{"formula": "cubic diamond (carbon)", "case": "complex of an arsenic substitutional and a carbon interstitial, +2 charge state, S = 1/2, symmetry close to Cs", "xc": "HSE", "net spin on all the As atoms [electrons]": 0.02, "net spin on all the C atoms [electrons]": 0.98}